DFT results

With r2SCAN, we obtain for a Ga atom (bonded to 4 O; 3.08 Å from the defect) at an O vacancy holding one H (charge +1; as H on metal; the missing O was bonded to 2 Ga and 1 Zn; nearest metals Ga at 1.9 Å, Zn at 2.7 Å, Ga at 3.1 Å, Zn at 3.2 Å and Ga at 3.3 Å) in amorphous InGaZnO4 with a low mass density of 5.24 g cm⁻³ (remark: not checked against measurements; a learned potential made the glass; without the cell's charged background, about 0.2 eV higher per unit of positive charge; with the core hole its sign may differ) an initial-state contribution to the Ga 1s binding energy shift from the average over Ga atoms in the defect-free film of 0.61 eV and an initial-state Ga 1s core-level binding energy shift relative to the same atom in the defect-free structure of 0.39 eV.
Calculations on a Ga atom (bonded to 4 O; 3.95 Å from the defect) at an O vacancy (charge 0; the missing O was bonded to 3 Ga; nearest metals Ga at 1.3 Å, Ga at 1.7 Å, Ga at 2.4 Å, Ga at 3.3 Å and Ga at 3.7 Å) in amorphous Ga2O3 with r2SCAN (remark: not checked against measurements; a learned potential made the glass; with the core hole its sign may differ) yield an initial-state contribution to the Ga 1s binding energy shift from the average over Ga atoms in the defect-free film of 0.20 eV and an initial-state Ga 1s core-level binding energy shift relative to the same atom in the defect-free structure of 0.25 eV.
With r2SCAN, we obtain for a Ga atom (with a share of the trapped electrons; neighbours O at 1.83, 1.89 and 1.90 Å; nearest metal Zn at 2.60 Å; 1.55 Å from the defect) at an O vacancy (charge 0; the missing O was bonded to 1 Ga and 2 Zn; nearest metals Ga at 1.6 Å, Zn at 1.6 Å, Zn at 1.7 Å, Zn at 3.2 Å and Ga at 3.3 Å) in amorphous Ga-Zn oxide (Ga:Zn = 1:5) (remark: not checked against measurements; a learned potential made the glass; with the core hole its sign may differ) an initial-state contribution to the Ga 1s binding energy shift from the average over Ga atoms in the defect-free film of 0.28 eV and an initial-state Ga 1s core-level binding energy shift relative to the same atom in the defect-free structure of 0.52 eV.